Simulation summary

| Compound | Space group | Method | Remark | Mixing enthalpy with respect to R-3m Sb$_{2}$STe$_{2}$ and R-3m Sb$_{2}$SSe$_{2}$ [meV/atom] |
|---|---|---|---|---|
| monoclinic Sb$_{4}$S$_{2}$TeSe$_{3}$ | Pm, no. 6 | DFT (LDA) | doubtful: it includes the strain energy of another functional's geometry | 9.878 |